Calculated properties

formula, case, method, remark, result
5-atom Ti cluster on the Ti(0001) surface, minimum-energy piled-up or vertical arrangement, PBEsol, the program warned about an electronic state; the slab's magnetism may be an artefact; its magnetic state differs between methods, "shortest Ti-Ti internuclear distance in the cluster 2.31 angstrom; minimum distance to surface Ti atoms 2.56 angstrom; ms of the cluster (Hirshfeld, net) 0.0 μ_B; adhesion energy relative to the free cluster frozen in its supported geometry (positive = bound) 12.14 eV"
cluster of 3 Ti atoms on a WSe2 monolayer, minimum-energy piled-up or vertical arrangement, r²SCAN+rVV10, -, "shortest Ti-Ti internuclear distance in the cluster 2.32 angstrom; minimum distance to surface Se atoms 2.67 angstrom; total Bader charge of the cluster 1.05 e; ms of the cluster (Hirshfeld, net) 4.3 μ_B; adhesion energy relative to the free cluster frozen in its supported geometry (positive = bound) 2.13 eV"
a 2-atom Ti cluster on Ir(111), lowest flat-lying form, r²SCAN+rVV10, -, "shortest Ti-Ti internuclear distance in the cluster 3.26 angstrom; minimum distance to surface Ir atoms 2.30 angstrom; total Bader charge of the cluster 2.50 e; ms of the cluster (Hirshfeld, net) 0.0 μ_B; adhesion energy relative to the free cluster frozen in its supported geometry (positive = bound) 11.37 eV"
"a 5-atom Ti cluster on bare tetragonal W2N(001), of the β-Mo2N type", lowest heaped or upright form, PBEsol, "the surface is metastable, as it has a lower form", "shortest Ti-Ti internuclear distance in the cluster 2.41 angstrom; minimum distance to surface N atoms 1.94 angstrom; total Bader charge of the cluster 2.80 e; ms of the cluster (Hirshfeld, net) 0.0 μ_B; adhesion energy relative to the free cluster frozen in its supported geometry (positive = bound) 16.35 eV"
Ti6 cluster adsorbed on graphene, energetically best arrangement flat on the substrate, r²SCAN+rVV10, -, "shortest Ti-Ti internuclear distance in the cluster 2.59 angstrom; minimum distance to surface C atoms 2.18 angstrom; total Bader charge of the cluster 3.55 e; ms of the cluster (Hirshfeld, net) 0.2 μ_B; adhesion energy relative to the free cluster frozen in its supported geometry (positive = bound) 6.98 eV"
a 4-atom Ti cluster on bare AlN(10-10), lowest flat-lying form, r²SCAN+rVV10, the flat form isn't level, "shortest Ti-Ti internuclear distance in the cluster 2.62 angstrom; minimum distance to surface N atoms 1.91 angstrom; total Bader charge of the cluster 2.20 e; ms of the cluster (Hirshfeld, net) 0.5 μ_B; adhesion energy relative to the free cluster frozen in its supported geometry (positive = bound) 11.53 eV"
MgO(100)-supported Ti_5 cluster (bare support), minimum-energy piled-up or vertical arrangement, r²SCAN+rVV10, -, "shortest Ti-Ti internuclear distance in the cluster 2.39 angstrom; minimum distance to surface O atoms 2.02 angstrom; total Bader charge of the cluster 0.11 e; ms of the cluster (Hirshfeld, net) 4.1 μ_B; adhesion energy relative to the free cluster frozen in its supported geometry (positive = bound) 5.22 eV"
Ti_5 on clean Ta-terminated θ-TaN(0001), energetically best arrangement flat on the substrate, PBEsol, -, "shortest Ti-Ti internuclear distance in the cluster 2.60 angstrom; minimum distance to surface Ta atoms 2.62 angstrom; total Bader charge of the cluster 1.74 e; ms of the cluster (Hirshfeld, net) 0.0 μ_B; adhesion energy relative to the free cluster frozen in its supported geometry (positive = bound) 18.08 eV"
Ti4 cluster adsorbed on the bare WC(0001) surface with W termination, energetically best arrangement flat on the substrate, r²SCAN+rVV10, -, "shortest Ti-Ti internuclear distance in the cluster 2.62 angstrom; minimum distance to surface W atoms 2.55 angstrom; total Bader charge of the cluster 2.33 e; ms of the cluster (Hirshfeld, net) 1.2 μ_B; adhesion energy relative to the free cluster frozen in its supported geometry (positive = bound) 13.61 eV"
"2-atom Ti nanocluster on the CH3-capped Si(111) surface, one CH3 per top Si atom", energetically best arrangement flat on the substrate, r²SCAN+rVV10, may include a change of the surface itself; an atom lies within the surface; the flat form isn't level, "shortest Ti-Ti internuclear distance in the cluster 2.66 angstrom; minimum distance to surface H atoms 2.00 angstrom; ms of the cluster (Hirshfeld, net) 1.1 μ_B; adhesion energy relative to the free cluster frozen in its supported geometry (positive = bound) 2.06 eV"
"a 3-atom Ti cluster on Ru(0001), with a quarter layer of O in hcp hollows (2×2)", "lowest form found, including any reaction with the surface", r²SCAN+rVV10, "it reacts with the surface, and a lower structure may well be missing; the slab's magnetism may be an artefact", "shortest Ti-Ti internuclear distance in the cluster 2.83 angstrom; minimum distance to surface O atoms 1.77 angstrom; total Bader charge of the cluster 5.34 e; ms of the cluster (Hirshfeld, net) 0.0 μ_B; adhesion energy relative to the free cluster frozen in its supported geometry (positive = bound) 20.11 eV"
a 3-atom Ti cluster on monolayer h-BN, lowest heaped or upright form, r²SCAN+rVV10, -, "shortest Ti-Ti internuclear distance in the cluster 2.23 angstrom; minimum distance to surface B atoms 2.19 angstrom; total Bader charge of the cluster 0.84 e; ms of the cluster (Hirshfeld, net) 3.8 μ_B; adhesion energy relative to the free cluster frozen in its supported geometry (positive = bound) 1.45 eV"
"Ti_4 on low-temperature (α) cristobalite SiO2(101), 4.9 F·nm⁻²", energetically best arrangement flat on the substrate, r²SCAN+rVV10, may include a change of the surface itself; its magnetic state differs between methods; the flat form isn't level, "shortest Ti-Ti internuclear distance in the cluster 2.33 angstrom; minimum distance to surface O atoms 2.03 angstrom; total Bader charge of the cluster 2.55 e; ms of the cluster (Hirshfeld, net) 5.8 μ_B; adhesion energy relative to the free cluster frozen in its supported geometry (positive = bound) 3.76 eV"
a 2-atom Ti cluster on W(110), lowest flat-lying form, r²SCAN+rVV10, -, "shortest Ti-Ti internuclear distance in the cluster 2.99 angstrom; minimum distance to surface W atoms 2.54 angstrom; total Bader charge of the cluster 1.54 e; ms of the cluster (Hirshfeld, net) 0.0 μ_B; adhesion energy relative to the free cluster frozen in its supported geometry (positive = bound) 9.14 eV"